Calculated properties

ωB97M-V/C-PCM//B3LYP-D4 gives the aqueous cleavage of the Ti-O bond of Ti(OSiH3)2(OH)-OSiH3 (a cluster model of a silicate of Ti) by acid hydrolysis with H3O⁺ (3 further explicit waters, etchant at 1 mol/L, hydrolysis) (remark: this method missed its lab check; the metal has fewer neighbors than in many solids, so may react far more easily than its film; the metal may hold too few waters; ωB97M-V's barriers on metals are below measured ones; forms with a further bridge, which can be much lower, were left out) a Gibbs energy barrier at 25 °C (largest rise from the reactants or any minimum reached first) of 61.4 kJ/mol and a log10 of the Eyring rate per bond in s⁻¹ (25 °C, 1 mol/L of etchant) of 2.0.

r2SCAN-D4/SMD//B3LYP-D4 with no outer waters gives the aqueous conversion of [Ge(C6H5O7)]⁻ (distorted trigonal pyramidal, singlet, ligand bound by 1 alcohol O and 2 carboxyl O, protonated at carboxyl O) to [Ge(C6H6O7)(OH)]⁻ (trigonal pyramidal, singlet, ligand bound by 1 alcohol O and 1 carboxyl O, protonated at carboxyl O ×2) (balanced by liquid water; ligand, in any protonation state: citrate) (remark: not checked against measurements) a standard Gibbs energy change at 25 °C of 16.0 kJ/mol.

LC-ωPBE-D3(BJ)/SMD//B3LYP-D4 predicts that HF₂⁻ attack on an YF₂(H₂O)-OY(OH)₂(H₂O) cluster representing Y₂O₃ with Y–O bond rupture in aqueous medium (3 further explicit waters, etchant at 1 mol/L, a path on which the metal first binds the new group) (remark: this method missed its lab check; includes the metal's uptake of water; the metal may hold too few waters; forms with a further bridge, which can be much lower, were left out) has a Gibbs energy of the second transition state relative to the separated reactants (Y-F forms, 25 °C) of -91.8 kJ/mol.

DFT-HSE06 predicts that the vacancy–hafnium complex (V_N–Hf_Al) in 2H-aluminum nitride (charge -1, spin 1/2, about C1 symmetry, nucleus: Al with 4 N at 1.87 to 1.90 Å, 5.3 Å from the atom with the most spin) (remark: the isotropic part lacks core polarization) has an isotropic ²⁷Al hyperfine coupling a of 28.5 MHz and an axial ²⁷Al hyperfine coupling b (A∥ = a + 2b) of 1.77 MHz.